Computed values

## Si-F cleavage by OH⁻(aq) in Si(OH)3-F, 1 M etchant, 3 more waters treated explicitly, associative channel
r2SCAN-D4/SMD//B3LYP-D4 results
remark: this method missed its lab check
Gibbs free energy of association of the separated reactants into the reactant complex at 25 °C: -28.9 kJ/mol
free energy of TS1 with respect to the isolated reactants at 25 °C (Si–O formation with 2 H transfers): 15.8 kJ/mol
free energy ΔG of the reaction intermediate referenced to infinitely separated reactants (adduct, 25 °C): -18.9 kJ/mol
Gibbs energy at 25 °C of the second transition state, where the silicon–fluorine bond breaks, referenced to infinitely separated reactants: -12.4 kJ/mol
G(product complex) − G(separated reactants) at 25 °C: -44.7 kJ/mol

## amorphous oxide of In and Zn in the atomic ratio 1:5, O atom (bonded to 1 In and 3 Zn; 2.81 Å from the defect) (the higher in coupling of 2 such) at an O vacancy holding one H (charge -1; as H on metal; the missing O was bonded to 1 In and 3 Zn; nearest metals Zn at 1.8 Å, Zn at 2.2 Å, In at 2.3 Å, Zn at 2.5 Å and Zn at 3.1 Å)
r²SCAN results
remark: such values missed their lab check; a learned potential made the glass; it may ionize in a larger cell; metals trap two of the electrons, and in HSE06 such forms are almost never as stable as charge +1
C_Q(¹⁷O): -1.50 MHz
electric field gradient asymmetry parameter: 0.56

## antimony substituted for silicon at the (011) twin boundary in C54-structured TiSi2, solute coverage of one atom per 1.13 nm², a < b < c setting
r²SCAN results
remark: not checked against measurements
segregation energy at the most stable site, relative to a substitutional site in bulk TiSi2 (negative = favorable segregation): -0.13 eV

## Ru2Si in Pnma, native Ru interstitial (Ru(i))
PBEsol + transition-state theory with r2SCAN vibrations results
remark: the same calculation in r2SCAN missed its lab check on diffusion in compounds; its lowest form is Ru on Si's site plus Si interstitial
base-10 logarithm of the b-axis defect diffusivity in cm²/s at 300 °C: -12.4